DFT results

gaseous Al(SH)2, name: bis(sulfanyl)aluminium
functional: binary-encounter-Bethe (BEB) theory on Hartree-Fock orbitals with an ωB97M-V threshold
remark: not checked against measurements
total electron-impact ionization cross section at 50 eV: 11.3 Å²
total electron-impact ionization cross section at 70 eV: 11.2 Å²
total electron-impact ionization cross section at 100 eV: 10.3 Å²
total electron-impact ionization cross section at 200 eV: 7.54 Å²
total electron-impact ionization cross section at 500 eV: 4.15 Å²
total electron-impact ionization cross section at 1000 eV: 2.45 Å²

gaseous Rh(C5Me5)(CO)2, name: dicarbonyl(pentamethylcyclopentadienyl)rhodium
functional: binary-encounter-Bethe (BEB) theory on Hartree-Fock orbitals with an ωB97M-V threshold
remark: not checked against measurements; Hartree-Fock's electronic state may differ from DFT's
total electron-impact ionization cross section at 50 eV: 30.5 Å²
total electron-impact ionization cross section at 70 eV: 32.9 Å²
total electron-impact ionization cross section at 100 eV: 32.6 Å²
total electron-impact ionization cross section at 200 eV: 26.6 Å²
total electron-impact ionization cross section at 500 eV: 15.9 Å²
total electron-impact ionization cross section at 1000 eV: 9.76 Å²